First-principles data

gaseous In(SiCl3)Cl2 (name: dichloro(trichlorosilyl)indium) was studied in ωB97X-D3(BJ), where its In–Si separation equals 2.515 Å, its center-to-ligand In-Cl separation equals 2.305 Å, its Cl–In–Cl angle equals 113 deg and its bond angle ∠(Cl–In–Si) equals 124 deg.